First-principles data

[r2SCAN+rVV10] monoclinic (P21/c) HfO2 with Sc on 6.25% of the cation sites and H on 3.12% of the anion sites, stress-free, one quasi-random Hf30Sc2O62H2 cell: average Born effective charge of Sc = 3.87 e, average Born effective charge of Hf = 5.10 e, average Born effective charge of O = -2.56 e, average Born effective charge of H = -0.90 e
[r2SCAN+rVV10] t-phase Hf0.5Zr0.5O2 (space group P42/nmc) with 9.38 cation% Sc and 9.38 cation% P, cell and ions relaxed to zero stress, single Hf13Zr13Sc3P3O64 SQS cell (remark: the tetragonal cell is distorted, and is tetragonal only on average; the cell is held, and may deform if free): average Born effective charge of Sc = 4.04 e, average Born effective charge of Hf = 5.23 e, average Born effective charge of Zr = 5.33 e, average Born effective charge of P = 4.07 e, average Born effective charge of O = -2.52 e
[r2SCAN+rVV10] cation–anion codoped Pca2₁ ZrO2 (Sc on 3.12% of cation sites, H on 1.56% of anion sites), cell and ions relaxed to zero stress, single Zr31ScO63H SQS cell: average Born effective charge of Sc = 3.93 e, average Born effective charge of Zr = 5.36 e, average Born effective charge of O = -2.69 e, average Born effective charge of H = -0.99 e